compound, method, remark, "surface reaction energy ΔE, each adsorbate in its own cell [eV]"
dissociation of adsorbed CH3C(CH2)(O)C(CH)CH2 into adsorbed CH3C(CH)(O)C(CH)CH2 and H on Ru(10-11), optB88-vdW//rev-vdW-DF2, not checked against measurements, 0.11